DFT results

Ge₆SSe₂Te₃ (C2/m, no. 12) by PET-OMat-S (machine-learned potential) (remark: without LO-TO splitting) -> highest Γ-point phonon frequency 171 cm⁻¹
Cd₄MnTe₅ (Imm2, no. 44) by GGA-PBE -> volume per atom 34.9 Å³/atom
Cu4SbAs (P4mm) by GGA-PBE -> length of lattice vector a 3.944 Å, unit-cell edge length c 6.049 Å, theoretical density 7.959 g cm⁻³, mean NN distance 2.555 Å
VOSe (Cmmm), -2.4% uniaxial strain along [100] by GGA-PBEsol -> D(E) averaged from about 0.2 eV below to about 0.2 eV above E_F 0.574 states/eV per atom, spin polarisation in the vicinity of the Fermi level 69.55 %, largest single-site spin moment (m_max) 1.094 μB, strain energy per atom 8.748 meV atom⁻¹, applied uniaxial stress (σ > 0 for tension) -7.937 GPa